First-principles data

| crystal | symmetry | system | theory | calculated band gap [eV] |
|---|---|---|---|---|
| Pb₂TlKBr₆ | R3, rhombohedral | cell parameters taken from KTlSn₂Br₆ | DD-r²SCANH | 4.32 |
| MnFe2Ru | I4/mmm | - | OFR2 | 0.00 |
| Hf2SnS3Se3 | P3m1 | - | HSE06+D3(BJ) | 0.81 |
| Cd₂Ge₂AsP₂Sb | C2, monoclinic | - | B3LYP+SOC | 0.65 |
| GaAl₃N₂Bi₂ | Cmm2, orthorhombic | cell parameters taken from GaAl₃N₂Sb₂ | r2SCAN | 0.00 |
| AlGa₂InAs₄ | R3m, rhombohedral | - | HISS+SOC | 1.18 |
| ScRbO₂ | P6₃/mmc, hexagonal | 4.5 GPa | GW (G0W0@r²SCAN) | 5.64 |
| gamma-Y₂Si₂O₇ | - | - | LDA | 4.80 |
| Al₅CoY | P4/mmm, tetragonal | +2% uniaxial deformation along [100] | r²SCAN+rVV10 | 0.00 |
| Bi₂Sn₂Te₂S₃ | Cm, monoclinic | - | HISS | 0.84 |
| Ge₃TaC | Pm-3m, cubic | - | HISS | 0.00 |
| RbGeH3 | R3m | - | DD-r²SCANH | 3.12 |
| CuBa₂O₂Se | P4/mmm, tetragonal | - | LDA+U | 0.00 |
| θ-MnN | I4/mmm | +1.6% biaxial strain in the (001) plane | WC | 0.00 |
| InAl₂P₃ | P6₃22, hexagonal | (10-10) biaxial strain, ε = -3.6% | HSE06 | 0.00 |
| Zn₇CaO₈ | P3m1, trigonal | - | r²SCANh+SOC | 2.45 |